Calculated properties

## diamond cubic Si (Fd-3m), Au on Si's site next to interstitial C, charge -2, spin 1/2, about Cs symmetry, nucleus: Si with 1 C at 1.81 Å and 3 Si at 2.34 to 2.42 Å, 1.81 Å from the atom with the most spin
DD-PBE0 on HSE06 geometries results
remark: another electronic state than HSE06's; the isotropic part lacks core polarization
isotropic hyperfine interaction with the ²⁹Si nucleus: 7.64 MHz
²⁹Si anisotropic HFCC A_aniso (A∥ = A_iso + 2A_aniso): -0.08 MHz